Simulation summary

DFT-PBE run on Sn4Cd2S3Se3 (space group P2/m), ε_biax = +2% in the (100) plane (remark: doubtful: so small a gap may close between the k-points) finished: calculated band gap E_g = 0.03 eV